Simulation summary

| compound | space group | case | theory | result | measured |
|---|---|---|---|---|---|
| ZrNi3B2 (zirconium nickel boride) | P6/mmm | - | r2SCAN meta-GGA | net magnetization 0.25 μB per atom | - |
| Y3AlO6 (yttrium aluminum oxide) | R-3 | - | r²SCANh | computed band gap 6.16 eV | - |
| KTaF6 (potassium tantalum fluoride) | Cmme | - | DD-r²SCANH with spin-orbit coupling | computed band gap 11.41 eV | - |
| LiMn4As3 | I-4m2 | - | r2SCAN meta-GGA | E_form -0.49 eV per atom | - |
| Li3BO3 | P2_1/c | - | r²SCAN+rVV10 | B0 83 GPa | - |
| CaAs (calcium arsenide) | P-62m | - | r2SCAN meta-GGA | density ρ 3.62 g cm⁻³; decomposition energy ΔEd (compound minus competing phases) -43 meV atom⁻¹; atomisation energy per atom 3.76 eV per atom | - |
| LaCo3 | R-3m | - | r2SCAN meta-GGA | V/N 18.1 A^3/atom | - |
| MgAl2Se4 (magnesium aluminum selenide) | P3m1 | - | r2SCAN meta-GGA | E_form -1.11 eV per atom | - |
| ordered CsGa0.5Al0.5H2 | Pmc2_1 | - | r2SCAN meta-GGA | density ρ 3.29 g cm⁻³; decomposition energy ΔEd (compound minus competing phases) 15 meV atom⁻¹; atomisation energy per atom 2.44 eV per atom | - |
| CaMnC (calcium manganese carbide) | P4_2/mmc | - | DFT (PBE) | computed band gap 0.00 eV | - |
| NaBiS2 (sodium bismuth sulfide) | I4_1/amd | - | HSE06 with spin-orbit coupling | minimum direct gap minus fundamental gap from HSE06 with spin-orbit coupling 0.00 eV; spin–orbit lowering of the HSE06 gap Eg 0.96 eV | - |
| CaBiF7 (calcium bismuth fluoride) | P2_1 | - | r2SCAN meta-GGA | E_form -2.74 eV per atom | - |
| La2Fe2Si2C | C2/m | - | r2SCAN meta-GGA | density ρ 5.96 g cm⁻³; atomisation energy per atom 5.38 eV per atom; density of states at the Fermi level 0.49 per eV per atom | - |
| Ag2TiBr6 (silver titanium bromide) | R-3 | - | DD-RSH-CAM with spin-orbit coupling | computed band gap 2.92 eV | - |
| intermetallic NaZn4Bi3 | R-3m | - | DFT (PBE) | density ρ 6.86 g cm⁻³; decomposition energy ΔEd (compound minus competing phases) 103 meV atom⁻¹; atomisation energy per atom 1.62 eV per atom; density of states at the Fermi level 0.19 per eV per atom | - |
| RhTeBr | F-43m | - | DFT (PBE) | net magnetization 0.00 μB per atom | - |
| intermetallic GdPt5 | F-43m | - | r2SCAN meta-GGA | density ρ 17.90 g cm⁻³; decomposition energy ΔEd (compound minus competing phases) 90 meV atom⁻¹; atomisation energy per atom 6.05 eV per atom; density of states at the Fermi level 0.87 per eV per atom | - |
| CoMnO2 | Pmn21 | - | r²SCAN+U | transport spin polarization for the optimal current direction 0.0 %; maximal altermagnetic spin-splitting energy 0.00 eV; average altermagnetic spin splitting 0.000 eV; energy by which the lowest altermagnetic ordering is favored over its best non-AM competitor -9.3 meV per magnetic atom | - |
| intermetallic TiCo2Be | Fm-3m | - | DFT (PBE) | density ρ 6.66 g cm⁻³; decomposition energy ΔEd (compound minus competing phases) -79 meV atom⁻¹; atomisation energy per atom 5.19 eV per atom; density of states at the Fermi level 0.13 per eV per atom | - |
| Ba2BiH (barium bismuth hydride) | P4/nmm | gap: HSE06, wavelength: 589, thickness: 500 | an independent-particle absorption spectrum (r²SCAN+rVV10, shifted to HSE06's gap) | computed optical absorption edge minus bandgap 0.03 eV; spread of the absorption onset energy E_onset between polarisations 0.47 eV; absorption coefficient at 589 nm 9.30 per μm; theoretical maximum solar cell efficiency for a film 500 nm thick 31.0 %; refractive index at a wavelength of 589 nm 3.79; birefringence at 589 nm 0.441 | - |
| C5H6OS2 | P2_1 | - | r²SCAN+D4 | net magnetization 0.00 μB per atom | - |
| Fe4Al3CrO12 (iron aluminum chromium oxide) | R3 | - | r²SCAN+U | B0 231 GPa | - |
| Ca2AgCdO4 (calcium silver cadmium oxide) | C2/m | - | PBE0 | V/N 13.4 A^3/atom | - |
| KCaI3 (potassium calcium iodide) | Cmcm | - | r2SCAN meta-GGA | net magnetization 0.00 μB per atom | - |
| Sr4CrRuTc2O12 | P4/m | - | r²SCAN+U | computed lowest direct bandgap 0.34 eV | - |
| β-As2Te3 | R-3m | - | HSE06 hybrid DFT | computed band gap 0.55 eV | As2Te3 (C2/m): band gap = 1.0 eV (298 K) |
| LiUN2 (lithium uranium nitride) | I4_1/amd | - | DFT (PBE) | E_form -1.19 eV per atom | - |
| ArFeF4 | P21/c | - | r²SCAN+rVV10 | largest site-resolved magnetic moment 3.00 μB; μ0M 0.00 T; energy change from FM to the most stable non-FM ordering -33 meV per magnetic atom | - |
| HeSiO2 | R32 | - | PBE0 | V/N 12.6 A^3/atom | - |
| Zr2MnN | Cmcm | - | r²SCAN+rVV10 | V/N 15.9 A^3/atom | - |
| Hf5Sn2Te4S8 | C2/m | - | HSE06 hybrid DFT | computed lowest direct bandgap 0.99 eV | - |
| CsHSO3 | R3m | - | r2SCAN meta-GGA | V/N 16.8 A^3/atom | - |